First-principles data

At the AM05 level, MgNi2Al (space group P4/mmm) shows a bulk elastic modulus of 122 GPa. According to DFT (PBEsol), Ca2MgSe3 (space group Immm) has a bulk elastic modulus of 55 GPa. According to DFT (PBEsol), CsRbAu$_{2}$Cl$_{2}$F$_{4}$ (space group Cm, no. 8) has a bulk elastic modulus of 10 GPa. According to DFT (PBEsol), YSAt (space group P2$_{1}$/m, no. 11) has a bulk elastic modulus of 12 GPa. According to DFT (PBEsol), the zirconium tin telluride ZrSnTe$_{4}$ (space group I-4, no. 82) has a bulk elastic modulus of 15 GPa. At the MACE-MPA-0 (machine-learned potential) level, the titanium platinum phosphide TiPt$_{5}$P (space group P4/mmm, no. 123) shows a bulk elastic modulus of 205 GPa. At the PET-MAD-S 1.6 (machine-learned potential) level, the indium gallium aluminum phosphide In$_{2}$Ga$_{2}$AlP$_{5}$ (space group R3m, no. 160) shows a bulk elastic modulus of 72 GPa. At the SevenNet-l3i5 (machine-learned potential) level, LuAlNb2O8 (space group Cm) shows a bulk elastic modulus of 150 GPa. At the MACE-MPA-0 (machine-learned potential) level, Al5P3Se3 (space group Pmm2) shows a bulk elastic modulus of 58 GPa. At the PET-MAD-S 1.6 (machine-learned potential) level, TiIn$_{3}$ intermetallic (space group I4/mmm, no. 139) shows a bulk elastic modulus of 71 GPa. At the DFT (PBEsol) level, WGeSi (space group C2/m, no. 12) shows a bulk elastic modulus of 212 GPa. According to PET-OMat-S (machine-learned potential), BaMgAu$_{2}$Ga intermetallic (space group I-4m2, no. 119) has a bulk elastic modulus of 49 GPa. According to MACE-MPA-0 (machine-learned potential), the barium phosphide Ba$_{2}$P (space group I4$_{1}$/amd, no. 141) has a bulk elastic modulus of 19 GPa. According to DFT (PBEsol), MoRh$_{2}$Zn intermetallic (space group P4/mmm, no. 123) has a bulk elastic modulus of 237 GPa. According to PET-OMat-S (machine-learned potential), the cesium lithium indium chloride Cs$_{2}$LiInCl$_{6}$ (space group P-3m1, no. 164) has a bulk elastic modulus of 11 GPa. According to PET-OMat-S (machine-learned potential), La2Rh4ZnIn5 (space group Cmmm) has a bulk elastic modulus of 92 GPa. According to PET-OMat-S (machine-learned potential), the tungsten vanadium carbide W$_{2}$VC$_{3}$ (space group Cm, no. 8) has a bulk elastic modulus of 347 GPa. At the PET-MAD-S 1.6+D3(BJ) (machine-learned potential) level, the potassium rubidium bromide K$_{3}$RbBr$_{4}$ (space group Cmmm, no. 65) shows a bulk elastic modulus of 15 GPa. According to SevenNet-l3i5 (machine-learned potential), HfAl$_{2}$ intermetallic (space group Cmmm, no. 65) has a bulk elastic modulus of 115 GPa. According to DFT-LDA, Ga$_{3}$AlP$_{2}$Sb$_{2}$ (space group R3m, no. 160) has a bulk elastic modulus of 67 GPa. According to DFT (PBEsol), IrPt$_{4}$ intermetallic (space group I4/m, no. 87) has a bulk elastic modulus of 307 GPa. At the HSE06 hybrid DFT level, MgSc2CAs (space group P4/mmm) shows a bulk elastic modulus of 104 GPa. According to PET-OMat-S+D3(BJ) (machine-learned potential), AsSeBr (space group R3m) has a bulk elastic modulus of 18 GPa. At the DFT (PBEsol) level, Zr2W3Al (space group R-3m) shows a bulk elastic modulus of 192 GPa.